We ran DFT-PBE on cubic ZnCdIn<sub>4</sub>O<sub>8</sub> (F-43m, No. 216) and found that its mean electron effective mass is 0.16 electron masses.
We ran LAK on monoclinic ZrWN<sub>2</sub>O<sub>2</sub> (Pc, No. 7) and found that its mean electron effective mass is 0.79 electron masses.
We ran DFT (LDA) on Rb4WSeO6 (P3) (remark: doubtful) and found that its mean electron effective mass is 6.63 electron masses.
When orthorhombic Al<sub>3</sub>InPAs<sub>2</sub>Sb (Pmm2, No. 25) is calculated with DFT-PBE, the mean electron effective mass is 0.10 electron masses.
When a sheet of 3R-WS<sub>2</sub> (number of layers: 3) is calculated with DFT-PBEsol, the mean electron effective mass is 0.66 electron masses.
When triclinic Zn<sub>4</sub>Sn<sub>2</sub>SiGeN<sub>8</sub> (P1, No. 1) is calculated with DFT-PBEsol, the mean electron effective mass is 0.15 electron masses.
We ran DFT-PBEsol on Li2AlGaO4 (C2221) and found that its mean electron effective mass is 0.44 electron masses.
We ran DFT (LDA) on trigonal HgZn<sub>2</sub>Te<sub>3</sub> (P3m1, No. 156) (remark: doubtful: the gap is so narrow that the bands may be inverted) and found that its mean electron effective mass is 0.03 electron masses.
When Sn3GeSi2N8 (Pm) is calculated with DFT-PBE, the mean electron effective mass is 0.24 electron masses.
When trigonal CsTlTiF<sub>6</sub> (P3m1, No. 156) is calculated with DFT-PBE (remark: doubtful), the mean electron effective mass is 7.76 electron masses.
We ran DFT (LDA) on a sheet of rhombohedral ScCl<sub>3</sub> (R-3, No. 148) (number of layers: 4) and found that its mean electron effective mass is 1.75 electron masses.
When tetragonal BaSrHfTiO<sub>6</sub> (I-4, No. 82) is calculated with DFT-PBE (remark: doubtful), the mean electron effective mass is 0.71 electron masses.
We ran r²SCAN+rVV10 on a sheet of β-GaS (P6<sub>3</sub>/mmc, No. 194) (number of layers: 3) and found that its mean electron effective mass is 0.52 electron masses.
When monoclinic HfZrGeSiO<sub>8</sub> (Pm, No. 6) is calculated with DFT-PBE, the mean electron effective mass is 0.46 electron masses.
When tetragonal Ba<sub>2</sub>ZrTiO<sub>6</sub> (P4mm, No. 99) is calculated with DFT-PBEsol, the mean electron effective mass is 0.61 electron masses.
We ran PBE+D3(BJ) on a sheet of rhombohedral Sb<sub>2</sub>STe<sub>2</sub> (R3m, No. 160) (number of layers: 2) and found that its mean electron effective mass is 0.11 electron masses.